Calculated properties

crystal	space group	functional	enthalpy of formation [eV per atom]
HfMo₇	C2/m, #12	r²SCAN	-0.04
Fe5ZnB2	I4/mcm	r²SCAN	-0.09
Bi₃LaO₄S₂	Pm, #6	r²SCAN	-1.64
BiK₃Se₄	Pnma, #62	r²SCAN	-0.92
NbO₃Sr	C222₁, #20	r²SCAN	-3.00
Bi₃Li₂RbS₃Se₃	C2/m, #12	r²SCAN+rVV10	-0.85
As₄In₂MgSn	I4̄, #82	r²SCAN+rVV10	-0.38
Pd₃Zn₂₃	P6̄, #174	r²SCAN	-0.18
BiGaHg₂	I4̄2d, #122	r²SCAN+rVV10	0.10
F₄HgS₄SnSr₃	C222₁, #20	r²SCAN	-2.46
copper germanate (CuGeO₃)	R3̄, #148	r²SCAN+U	-1.43
beryllium telluride (BeTe)	P6₃mc, #186	r²SCAN+rVV10	-0.46